orthorhombic perovskite calcium manganite by MACE-MPA-0 (machine-learned potential) (remark: not the ground state) -> volume 11 Å³/atom
NaTaO3 [Cmcm], (100) surface, 3.6 Å film by PBE -> electron affinity 3.6 eV
Hf$_{3}$Se$_{8}$Zr [P2/m, no. 10], neutral v$_{Se}$ defect (site 4 of 4), 24-atom cell by PBE+D3(BJ) (remark: doubtful: the moment doesn't fit the electron count, so bands are partly filled on this k-mesh) -> net spin moment of the cell 1.395 μB, largest spin moment on one atom 0.212 μB
FeMn$_{2}$SSe$_{2}$ [P3m1, no. 156], neutral v$_{Se}$ defect (next to 3 Fe and 3 Mn), 24-atom cell, from the pure elements by PBEsol -> defect formation energy 2.1 eV
In$_{3}$Te$_{4}$ [R$\bar{3}$m, no. 166], atomically thin sheet, 1 layer by PBE+D3(BJ) -> work function 4.9 eV
AsBIn$_{2}$P$_{2}$ [I$\bar{4}$m2, no. 119], (100)-oriented surface, 7.6 Å film by PBE (remark: doubtful: it includes the strain energy of another functional's geometry) -> surface energy 0.3 J/m2
GeSiTi$_{2}$ [C2/m, no. 12], As$_{Si}$ defect, 12.5% As by PBEsol -> density of states within about 0.4 eV of the Fermi level 0.604 states/eV per atom
Mo$_{3}$S$_{8}$Ti [P$\bar{6}$m2, no. 187], W$_{Mo}$ defect (site 1 of 2), 1 in 12 by LDA (remark: doubtful: it includes the strain energy of another functional's geometry) -> substitution energy 0.2 eV